Simulation summary

| crystal | symmetry | system | theory | remark | result |
|---|---|---|---|---|---|
| BaAu$_2$GaGe | I-4m2 | 197Au Mössbauer spectroscopy | r2SCAN | - | gold quadrupole splitting Δ -0.85 mm/s; electric field gradient V$_{zz}$ at Au -7.70 ×10²¹ V/m²; electric field gradient asymmetry η at the gold nucleus 0.46 |
| Ca2RuOsO6 | P21/m | 189Os Mössbauer spectrum | r2SCAN | - | eQV_zz(Os) 6.08 mm/s; electric field gradient V$_{zz}$ at Os 8.53 ×10²¹ V/m²; electric field gradient asymmetry η at the osmium nucleus 0.63 |
| AgMgPdF$_6$ | C2/c | - | r2SCAN shifted to the HSE06 gap | - | refractive index n$_b$ at 589 nm 1.07; n(589 nm) at 30° from c 1.20; n(589 nm) at 30° from the a axis 2.05 |
| Sc$_4$CoPdCu$_2$ | R-3m | - | r2SCAN | - | AFM ordering temperature (T$_N$) 167 K; T$_{MF}$ 206 K; T$_{CW}$ 81 K; spin-wave bandwidth 115 meV |
| MnRh$_2$Ir | I4/mmm | - | r2SCAN | - | electric field gradient V$_{zz}$ at Mn 0.23 ×10²¹ V/m²; magnitude of C$_Q$(Mn) 1.80 MHz; frequency of the uppermost Mn NQR line 0.540 MHz |
| C$_{34}$H$_{22}$N$_2$S$_6$ | P-1 | - | r2SCAN+rVV10 shifted to the HSE06 gap | - | α$_{dir}$(589 nm) 19 per μm |
| Co$_2$Zn | I4/mmm | - | r2SCAN+SOC | - | Co orbital magnetic moment (spin quantization axis along c) 0.077 Bohr magnetons |
| KAuPuSe$_3$ | Cmcm | - | r2SCAN+rVV10 | - | number of 3p electrons per potassium atom in filled states 6.0; mean energy of the filled potassium 3p states measured from the valence band edge -13.83 eV; number of 5d electrons per gold atom in filled states 9.5; mean energy of the filled gold 5d states measured from the valence band edge -3.93 eV; number of 6d electrons per plutonium atom in filled states 2.5; number of 5f electrons per plutonium atom in filled states 5.2 |
| Na$_4$CdU$_3$N$_8$ | R-3m | Li atom occupying a Cd lattice site (Li$_\text{Cd}$), at the chemical potentials of the host's decomposition phases | r2SCAN with HSE06 band edges | - | E$_{form}$ (E$_F$ at midgap) -0.07 eV |
| RbSmMo2O8 | Pbcn | Nb on Mo's site, in the growth that favours it most | r2SCAN with HSE06 band edges | further charges may be stable | E$_{form}$ (E$_F$ at midgap) 1.27 eV |
| InPO$_4$·2H$_2$O | P2$_1$/c | at a temperature of 300 K | r2SCAN | - | lattice thermal conductivity 2.3 W/m-K; lattice contribution to thermal conductivity in the isotopically pure limit 2.3 W/m-K; κ$_L$ at 100 nm grain size 1.9 W/m-K; phonon thermal diffusivity 1.0 mm²/s; anharmonic phonon line width in % of frequency (heat-capacity-weighted average) 3.6 |
| W$_2$MoTe$_4$Se$_2$ | P3m1 | - | r2SCAN+SOC | The undoped crystal's own electrons and holes change the coefficient by 10 μV/K or more up to 10¹⁸ per cm³ at 300 K, up to 10¹⁹ at 600 K and up to 10²⁰ at 900 K, and the second set's often at heavier doping and lower temperature too. Those values, of which some even have their sign reversed, hang on the gap, and on giving electrons and holes the same relaxation time. r2SCAN usually makes a gap too narrow. HSE06 gives these bands a gap of 0.38 eV | undoped c-axis Seebeck coefficient at 300 K 409 μV/K |